Simulation summary

Q: What does B2GP-PLYP-D3(BJ)//ωB97X-D3(BJ) give for the gas-phase dissociative electron attachment e⁻ + W(CO)5(thf) → W(CO)4(thf)⁻ + CO (thf: tetrahydrofuran) (remark: not checked against measurements)?
A: The E_th (thermochemical, 0 K) is 0.67 eV.

Q: What does r2SCAN meta-GGA give for Nb (Im-3m) (in shear on (110) along [001], other stresses relaxed) (remark: the structure may change to another form before the highest stress; past the first instability in r2SCAN)?
A: The ε_⊥ (normal to the slip plane) at shear strain γ = 35% is 6.2 %, the ε_⊥ (normal to the slip plane) at shear strain γ = 38.5% is 8.5 %, the ε_⊥ (normal to the slip plane) at shear strain γ = 40.2% is 9.6 % and the ε_⊥ (normal to the slip plane) at shear strain γ = 42% is 10.8 %.

Task: estimate the r²SCAN on r²SCAN+rVV10 geometries result for 2H-MoTe2 (P63/mmc) with Br on 1.56% of the Te sites (4.1×10²⁰ cm⁻³) (bulk layered crystal, periodic array of neutral dopants, at the undoped r2SCAN+rVV10 lattice, site symmetry 3m, no spin-orbit coupling) (remark: the same calculation in HSE06 missed its lab check; another form is close in energy, and other methods may prefer it; the sampled k-points may miss some valleys).
Answer: electron optical effective mass 0.623 m_0 and bare free-carrier plasmon energy 0.947 eV

Task: estimate the HSE06 hybrid DFT result for Ga on Si's site next to Ge on Si's site in alpha-quartz SiO2 (P3221) (charge 0, spin 1/2, about C1 symmetry, nucleus: Si with 4 O at 1.60 to 1.62 Å, 3.62 Å from the atom with the most spin) (remark: HSE06, which gave the structure, may spread the hole too far).
Answer: Voronoi spin population of the atom 0.000 electrons

Task: estimate the harmonic transition-state theory on r²SCAN+rVV10//rev-vdW-DF2 result for SiH3N(CH3)2* → N(CH3)2* + SiH3* on silicon-terminated C54-TiSi2(111) with 8.8 preadsorbed Br/nm² (1.36 nm² cell) (remark: the same calculation in rev-vdW-DF2 missed its lab check on clean surfaces' barriers; the surface itself rearranges; an adsorbed state may be short-lived; it may split as it lands; the layer has a lower arrangement that the search missed; the layer rearranges into a higher form than its reference, and a lower one may exist; the search may have missed a lower arrangement of the layer; may include a further rebuilding of the surface; the layer is metastable; only an estimate, as no saddle converged; may be too fast, as any rise to the separated fragments isn't counted).
Answer: decadic logarithm of the forward rate coefficient in s⁻¹ at 200 °C -12.7, decadic logarithm of the forward rate coefficient in s⁻¹ at 300 °C -8.8 and decadic logarithm of the forward rate coefficient in s⁻¹ at 400 °C -6.1

Q: What does r²SCAN+rVV10 + SOC give for Se-site Sc in free-standing 2H-WSe2 single layer (remark: such values missed their lab check)?
A: The transition level ε(+1/0) measured from the VBM is 0.00 eV, the transition level ε(+1/0) measured down from the CBM is 1.41 eV, the (+1/0) charge transition level relative to the vacuum level is -5.09 eV, the transition level ε(0/−1) measured from the VBM is 1.06 eV, the transition level ε(0/−1) measured down from the CBM is 0.35 eV and the (0/-1) charge transition level relative to the vacuum level is -4.03 eV.

Task: estimate the r²SCAN molecular dynamics result for the recoil ejection of SiI from the surface of Si(111), with one H on each top Si atom, then modified (H replaced by I: 2.6 per nm²) (kick along the outward normal to the group SiI as a whole, which has 3 Si-Si bonds to the surface and whose Si lies 2.48 Å below the highest atom, 1.15 nm² cell at 0 K, one trajectory after a recoil of 29.13 eV, the departing fragment being the kicked atoms with any ligands that hung on them, less any that have broken away).
Answer: fragment rise at 8.78 fs 0.53 angstrom, fragment rise at 17.82 fs 1.05 angstrom, fragment rise at 27 fs 1.56 angstrom, fragment rise at 36.32 fs 2.06 angstrom, fragment rise at 45.8 fs 2.55 angstrom and fragment rise at 55.47 fs 3.04 angstrom

Q: What does PW6B95-D3(BJ)//ωB97X-D3(BJ) give for the gas-phase reaction MoH2Cp2 + SiH(NH2)3 → MoH3Cp + Si(NH2)3(cyclo[CHCHCHCHCH]) (second reactant: a molecular model of a hydride on nitride; surface modeled: silicon nitride) (remark: not checked against measurements; the saddle lies below the separated products; another of the model's groups binds in the highest saddle, which may lie too low)?
A: The enthalpic barrier at 298 K from infinitely separated reactants along the singlet reaction path is 203.9 kJ/mol.

Task: estimate the B3LYP-D4/C-PCM result for the second intermediate in the aqueous cleavage of the Ge-O bond of Ge(OH)3-OSiH3 (a cluster model of SiGe's oxide) by H3PO4 (6 further explicit waters, etchant at 1 mol/L, associative path; at this point: adduct).
Answer: Ge–O distance to the leaving group 2.036 angstrom

Q: What does HSE06 on r²SCAN geometries give for an H atom (neighbours Ga at 1.62 Å (which has 3 O), Zn at 1.79 Å (3 O); nearest O at 2.56 and 2.64 Å) at an O vacancy with one H 2.2 Å away (charge -1; as H on metal; the missing O was bonded to 2 Ga and 1 Zn; the metals nearest to the vacant site are Ga at 1.6 Å, Ga at 1.7 Å, Zn at 2.4 Å, Ga at 3.0 Å and Ga at 3.1 Å) in amorphous Ga-Zn-O with Ga:Zn = 5:1 (remark: such values missed their lab check, which had only other elements; a learned potential made the glass; metals trap two of the electrons)?
A: The NQCC C_Q for ²H is 0.086 MHz and the quadrupolar asymmetry parameter η_Q is 0.11.

Q: What does harmonic transition-state theory on rev-vdW-DF2 give for bond scission in Co(CO)3(NO)* to give Co(CO)2(NO)* and CO* on the CoAl(110) slab terminated by Al and Co and precovered with cobalt at 17.6 atoms/nm² (0.91 nm² cell) (remark: this method missed its lab check on clean surfaces' barriers; it may split as it lands; only an estimate, as no saddle converged; may be too fast, as any rise to the separated fragments isn't counted; further bonds break past the saddle)?
A: The decadic logarithm of the forward rate coefficient in s⁻¹ at 200 °C is 9.9, the decadic logarithm of the forward rate coefficient in s⁻¹ at 300 °C is 10.4 and the decadic logarithm of the forward rate coefficient in s⁻¹ at 400 °C is 10.7.

Task: estimate the r2SCAN meta-GGA result for an O atom (bonded to 1 In and 2 Ga; 2.53 Å from the defect) at an O vacancy holding two H (charge 0; as two H on metals; the missing O was bonded to 3 In and 1 Zn; nearest metals In at 2.0 Å, In at 2.1 Å, Zn at 2.5 Å, In at 2.6 Å and Zn at 3.2 Å) in amorphous 2:1:3 indium-gallium-zinc oxide (remark: not checked against measurements; a learned potential made the glass; with the core hole its sign may differ).
Answer: initial-state O 1s binding energy relative to the average for oxygen in the defect-free film 0.07 eV and O 1s binding energy shift without final-state effects, relative to the same atom in the absence of the defect -0.02 eV

Task: estimate the RPBE on PBEsol geometries result for substitutional V on the Pt site at the 1/2⟨110⟩ 60° dislocation in Pt (platinum) (#225) (Burgers vector 1/2⟨110⟩, line along ⟨110⟩, glide plane (111), one defect per 8.3 Å of line) (remark: the same calculation in r2SCAN missed its lab check in other metals; only the best place tried, as it's hardly bound or is repelled).
Answer: E_b to the dislocation, positive if attractive 0.01 eV

Task: estimate the HSE06 + one-dimensional multiphonon theory result for Ba on Hf's site next to Ta on Hf's site in monoclinic HfO2 (P21/c) (net spin 1 μB at charge -2 and 2 μB at charge -3) (remark: the spin is unsure; the pair isn't bound at some charges; such values missed their lab check badly, and real capture can be far faster).
Answer: direct non-radiative multiphonon capture cross-section for electrons at 300 K, defect initially in charge state -2 2.5e-21 cm², direct non-radiative multiphonon capture cross-section for electrons at 150 K, defect initially in charge state -2 1.3e-23 cm², direct non-radiative multiphonon capture cross-section for electrons at 450 K, defect initially in charge state -2 3.2e-20 cm², nonradiative electron capture coefficient at 300 K, direct multiphonon emission, for a center initially in charge state -2 2.3e-14 cm³/s and local Arrhenius activation energy of the electron-capture cross-section σ_n at about 300 K, trap charge -2 before capture 0.18 eV

Task: estimate the HISS + one-dimensional multiphonon theory with HSE06 coupling result for the Mg-vacancy pair (Mg(In)–V(In)) in bixbyite indium(III) oxide (#206) (on the In site with 6 O neighbours at a mean 2.18 Å and the In site with 6 O neighbours at a mean 2.19 Å, net spin 3 μB at charge +1 and 2 μB at charge 0) (remark: the same atoms are lower as another defect; from an extrapolated curve; other routes probably dominate; such values missed their lab check badly, and real capture can be far faster).
Answer: direct non-radiative multiphonon capture cross-section for electrons at 300 K, defect initially in charge state +1 2.5e-17 cm²

Task: estimate the r²SCAN+rVV10//rev-vdW-DF2 result for CH3CH2OH* → CH3CHOH* + H* on acac-precovered Ir(111) (3.1 acac/nm²) (1.61 nm² cell, acac: acetylacetonate) (remark: the same calculation in rev-vdW-DF2 missed its lab check on clean surfaces' barriers; the layer has a lower arrangement that the search missed; the search may have missed a lower arrangement of the layer; the clean surface's cell may differ in width).
Answer: ΔE_TS relative to the clean surface (gas-phase reference for both) 0.53 eV

Q: What does HSE06 hybrid DFT give for O vacancy in the vicinity of the a-InGaZnO4/a-SiO2 interface (0.8 Å into the amorphous InGaZnO4 from interface 1, total charge +2, reaction: among the atoms of H in the O vacancy + H on a nearby anion, a step that breaks Zn-O, Zn-O, O-H and Si-H and forms Ga-O, Zn-O, Zn-O, O-H and Si-H) (remark: one path at one site in one model; a more direct path may be much lower; may include a change elsewhere in the stack; only one step of a longer route, starting from an intermediate; the reactants have a lower arrangement; not checked against measurements)?
A: The forward barrier height is 1.06 eV.

Task: estimate the r2SCAN meta-GGA result for Sb migration by the interstitial mechanism in MoSi2 (I4/mmm) (remark: not checked against measurements).
Answer: E_m in the (001) plane 2.90 eV and E_m (3D), upper bound 4.04 eV

Q: What does r²SCAN ΔSCF on HSE06 geometries give for an O atom (bonded to 1 H at 0.96 Å, 2 Zn at 2.10 to 2.14 Å and 1 In at 2.28 Å; bonded to the added H; 2.5 Å into the amorphous InGaZn4O7 from the interface) at an O vacancy with added 2 H (charge +4; 1.0 Å into the amorphous InGaZn4O7 from the interface) in a stack of bilayer of a-HfO2 on top of a-InGaZn4O7 (remark: atoms' shifts narrowly missed their lab check; one small model of the interface; includes a wider rearrangement of the stack; the passivant doesn't stay bonded at the defect)?
A: The O 1s BE shift (reference: mean peak position inside the amorphous InGaZn4O7, defect absent) is 2.11 eV.

Q: What does HSE06 hybrid DFT give for amorphous indium hafnium oxide (In:Hf = 5:1 in atomic ratio) with interstitial hydrogen (remark: a learned potential made the glass; not checked against measurements; leaves out levels buried in the valence band; some of its traps are shallow in r2SCAN, and may ionise in a larger cell)?
A: The site-to-site standard deviation of the filled KS defect state, q = -1, hydroxyl plus two trapped electrons is 0.33 eV.

Task: estimate the DD-r²SCAN result for substitutional Mg on the Zr site in monoclinic zirconium dioxide (#14) (net spin 0 μB at charge 0 and 1 μB at charge -1) (remark: one charge is never the lowest (negative U); one vibration describes it poorly; such values missed their lab check).
Answer: accepting-mode phonon energy ħΩ for charge state 0, along the 0/-1 configuration coordinate 91 meV, electron–phonon coupling strength (Huang–Rhys factor) in charge state -1, from the geometry of charge state 0 110 and accepting-mode phonon energy ħΩ for charge state -1, along the 0/-1 configuration coordinate 37 meV

Task: estimate the rev-vdW-DF2 result for the sublimation Mg2(tBu)4(s) → Mg2(tBu)4(g) (molecular crystal, space group P21/c, 4 formula units per primitive cell) (remark: this method missed its lab check on differences between like compounds; this functional's sublimation energies depend on the pseudopotentials).
Answer: electronic sublimation energy (no vibrational corrections) 123.2 kJ/mol, enthalpy of sublimation at 298 K, estimated as the static sublimation energy minus 2RT 118.2 kJ/mol, static sublimation energy without molecular relaxation 130.1 kJ/mol and conformational energy change from the in-crystal to the relaxed gas-phase geometry -7.0 kJ/mol

Q: What does r2SCAN meta-GGA give for interstitially incorporated Mo in amorphous Hf2Si2O5N2 (charge 0, mean over cells' lowest sites) (remark: this method missed its lab check; a learned potential made the glass)?
A: The nearest-neighbour distance from Mo is 2.06 angstrom.

Q: What does HSE06 on r²SCAN geometries give for an O atom (bonded to 2 Ga and 1 Zn; 3.20 Å from the defect) at an O vacancy with one H 2.1 Å away (charge -1; as H on metal; the missing O was bonded to 1 Ga and 2 Zn; the metals nearest to the vacant site are Zn at 1.4 Å, Ga at 1.6 Å, Zn at 2.8 Å, Zn at 3.4 Å and Zn at 3.6 Å) in amorphous InGaZnO4 (remark: such values missed their lab check; a learned potential made the glass; metals trap two of the electrons, and in HSE06 such forms are almost never as stable as charge +1)?
A: The ¹⁷O quadrupolar coupling constant C_Q is 4.68 MHz.

Q: What does rev-vdW-DF2 give for the band of the symmetric C-H stretch of CH3 bonded to C (2 modes per cell) at the reacting site after the step Ru(dmbd)(CO)3 → Ru(dmbd)(CO)2* + CO (dmbd = 2,3-dimethylbutadiene) on hydroxylated α-Al2O3(0001) (15.3 bridging OH/nm²) (1.4 nm² cell) (remark: the product may have lower forms)?
A: The mean bond distance of the stretching bonds is 1.103 angstrom.

Task: estimate the GGA-PBEsol result for Cl diffusion along the [1-100] symmetric tilt boundary with a (11-21) boundary plane in hcp Ru (remark: the same calculation in r2SCAN missed its lab check).
Answer: E_m of the Cl–vacancy complex on Ru sites, ∥ [1-100] 2.22 eV, E_m of the Cl–vacancy complex on Ru sites, ∥ [11-2-6] 2.32 eV, E_m of the Cl interstitial/interstitialcy along [1-100] 0.83 eV and E_m of the Cl interstitial/interstitialcy along [11-2-6] 0.95 eV

Q: What does r2SCAN meta-GGA give for an In atom (bonded to 5 O; 2.95 Å from the defect) at interstitial H (charge -1; as a hydroxyl; nearest metals Zn at 2.5 Å, Zn at 2.5 Å, In at 2.6 Å, In at 2.9 Å and In at 3.1 Å) in amorphous In-Zn-O with In:Zn = 1:1 (remark: such values missed their lab check, which had only other elements; a learned potential made the glass; it may ionize in a larger cell; metals trap two of the electrons, and in HSE06 such forms are almost never as stable as charge +1; includes a lasting rearrangement of the glass)?
A: The ¹¹⁵In NQCC (C_Q) is 282 MHz and the quadrupolar asymmetry parameter η_Q is 0.89.

Q: What does LAK on r²SCAN geometries give for an O atom (bonded to 2 In, 1 Ga and 1 Zn; to 2 In and 1 Zn without the defect; 3.85 Å from the defect) at an O vacancy with one H 4.2 Å away (charge -1; as H on metal; the missing O was bonded to 2 In and 2 Ga; the metals nearest to the vacant site are In at 1.6 Å, Zn at 1.8 Å, Ga at 1.9 Å, Ga at 3.1 Å and Ga at 3.6 Å) in amorphous 2:3:1 indium-gallium-zinc oxide (remark: such values missed their lab check; a learned potential made the glass; it may ionize in a larger cell; metals trap two of the electrons, and in HSE06 such forms are almost never as stable as charge +1)?
A: The ¹⁷O quadrupolar coupling constant C_Q is -1.37 MHz.

Task: estimate the optB88-vdW on rev-vdW-DF2 geometries result for an ordered monolayer of the amine C6H7N (R-NH2 → RNH2*, R = phenyl) on uncoated MgO(100) substrate (remark: this kind of calculation missed its lab check; at one density or more, not every molecule is bonded to the surface).
Answer: surface density that minimises the energy per adsorbed molecule (3.25, 3.79 and 4.55 compared) 3.25 molecules/nm²

Task: estimate the HSE06 on r²SCAN geometries result for AlAs (F-43m) with S on 6.25% of the As sites (1.4×10²¹ cm⁻³) (periodic array of neutral dopants, at the undoped r2SCAN lattice, no spin-orbit coupling) (remark: this method missed its lab check).
Answer: theoretical ΔE_g on doping (host-like band edges) 0.000 eV

Task: estimate the PBEsol ΔSCF on r²SCAN+rVV10 geometries result for a C atom (in CH3; bonded to 3 H, and to Al of the surface; one of 2 alike) of the adsorbed product of the step AlMe2* → AlMe* + Me* (earlier: AlMe3 monomer dissociates at its bond to Me) on clean Al(111) surface (coverage 0.91 per nm²) (remark: not checked against measurements; the product may have lower forms).
Answer: ΔBE(C 1s) vs. C bonded to 3 H and Al in AlMe3(g) (adsorbate-free surface work function added) -2.21 eV

Q: What does HSE06 on r²SCAN geometries give for a Zn atom (bonded to 4 O at 1.95 to 2.06 Å) in amorphous Ga-Zn oxide (Ga:Zn = 1:1) (defect-free, quenched sample 6) (remark: such values missed their lab check; a learned potential made the glass)?
A: The C_Q (e²qQ/h) of ⁶⁷Zn is 7.4 MHz.